r2SCAN ΔSCF predicts that a metal with a share of the trapped electrons at interstitial H (charge -1; with two electrons trapped on metals) in a-InZnO (In:Zn = 1:3) (remark: not checked against measurements; a learned potential made the glass; without the cell's charged background, about 0.2 eV higher per unit of positive charge; most sites may ionize in a larger cell; most sites include a lasting rearrangement of the glass; most sites are probably less stable than at charge +1) has an average In 3d binding energy shift for 25 sites occupied by In, with respect to the In average in the defect-free film of -0.52 eV, a minimum In 3d core-level shift (CLS) across 25 In sites, referenced to the mean In binding energy in the defect-free film of -0.87 eV, a highest In 3d core-level shift among 25 In sites, relative to the mean In 3d binding energy of the defect-free film of -0.18 eV, a mean In 3d core-level binding-energy shift over the 7 sites bonded to 3 O (relative to the In mean in the defect-free film) of -0.55 eV, a mean In 3d core-level binding-energy shift over the 15 sites bonded to 4 O (relative to the In mean in the defect-free film) of -0.53 eV and a mean In 3d core-level binding-energy shift over the 3 sites bonded to 5 O (relative to the In mean in the defect-free film) of -0.37 eV. RPBE+D4 gives Re at the coincidence interface between Mo(110) and bilayer graphene (one solute atom per 1.12 nm², matched at 16:22 surface cells, rotated by 6.2°, graphene strained by -0.1% and -2.6%) (remark: the same calculation in r2SCAN missed its lab check; an idealized interface, with no sites tried inside the graphene; its dispersion energy is unsure; its electronic state is unsure) a Rice-Wang ΔW_sep per solute, solute retained on the cleaved Mo surface (< 0 embrittling) of 0.09 eV. harmonic transition-state theory on optB88-vdW//rev-vdW-DF2 gives the reaction TiBr4* → TiBr3* + Br* on Si-terminated C54-TiSi2(111) precovered with 17.6 H per nm² (1.36 nm² cell) (remark: the same calculation in rev-vdW-DF2 missed its lab check on clean surfaces' barriers; the layer has a lower arrangement that the search missed; the surface itself rearranges; the search may have missed a lower arrangement of the layer; may include a further rebuilding of the surface; may be too fast, as any rise to the separated fragments isn't counted) a log10 γ (reaction probability per gas-phase collision with the surface, no blocking by the layer, 300 °C) of -6.6. HSE06 predicts that O(i) in Al3YN4 in Cm, No. 8 (an ordered alloy) (remark: a lower state may be missing; this method missed its lab check) has a highest thermodynamically stable charge state of 2 e.